Within PET-MAD-S 1.6 (machine-learned potential), Ga2Al2P3As [Pm] (+3.6% uniaxial strain along [100]) is found to have an energy relative to the unstrained cell of 9.966 meV/atom and a uniaxial stress, positive in tension of 4.254 GPa.
SrPdZnGe2 [I-4m2] (+1.5% uniaxial strain along [100]) was studied in PET-OMat-S (machine-learned potential), where its energy relative to the unstrained cell equals 1.029 meV/atom and its uniaxial stress, positive in tension equals 1.138 GPa.
Within r²SCAN, In3AlO6 [R3] (+1.5% biaxial strain in the (11-20) plane) is found to have an energy relative to the unstrained cell of 4.210 meV/atom and a mean in-plane stress, positive in tension of 4.165 GPa.
Within SevenNet-l3i5 (machine-learned potential), Re₃MoS₄Te₄ [R3m] ((0001) plane strained biaxially by -1.5%) is found to have an energy relative to the unstrained cell of 2.190 meV/atom and a mean in-plane stress, positive in tension of -1.086 GPa.
Within PBE, ordered W₀.₇₅Mo₀.₂₅O₃ [Pmmm] (uniaxial [100] strain of -0.5%) is found to have an energy relative to the unstrained cell of 0.690 meV/atom and a uniaxial stress, positive in tension of -2.987 GPa.
V5B2Si [I4/mcm] (+2% biaxial strain in the (001) plane) was studied in PET-OMat-S (machine-learned potential), where its energy relative to the unstrained cell equals 13.17 meV/atom and its mean in-plane stress, positive in tension equals 9.155 GPa.
Within PBEsol, CaNa₄CS [P6̄m2] (sheared by +1.5% between the [112̄0] and [0001] axes) is found to have an energy relative to the unstrained cell of 0.136 meV/atom and a shear stress of 0.134 GPa.
β-Mo₂HfO₈ [C2/c] ((001) plane strained biaxially by +1%) was studied in SevenNet-0 (machine-learned potential), where its energy relative to the unstrained cell equals 1.292 meV/atom and its mean in-plane stress, positive in tension equals 1.510 GPa.
TcN [P63/mmc] (+2.4% biaxial strain in the (0001) plane, other dimensions held) was studied in PBE (remark: doubtful), where its energy relative to the unstrained cell equals 21.43 meV/atom.
TiAgTl₂F₆ [Fm3̄m] ((001) plane strained biaxially by +1.5%) was studied in PBE, where its energy relative to the unstrained cell equals 0.072 meV/atom and its mean in-plane stress, positive in tension equals 0.459 GPa.
SnSSe [C2/m] (uniaxial [010] strain of -2%) was studied in PBE+D3(BJ), where its energy relative to the unstrained cell equals 3.340 meV/atom and its uniaxial stress, positive in tension equals -2.177 GPa.
Within LDA, ordered ZrSe₁.₅S₀.₅ [Cm] ((100) plane strained biaxially by +0.5%) is found to have an energy relative to the unstrained cell of 0.551 meV/atom and a mean in-plane stress, positive in tension of 0.753 GPa.